At the PBEsol level, W diffusion along the [1-210] symmetric tilt boundary with a (10-11) boundary plane in hcp Ru (remark: the same calculation in r2SCAN missed its lab check) shows an energy of the substitutional W above the most stable state of W there of 0.00 eV and an energy of the pair of substitutional W and a vacancy on Ru sites above the most stable state of W there of 2.16 eV.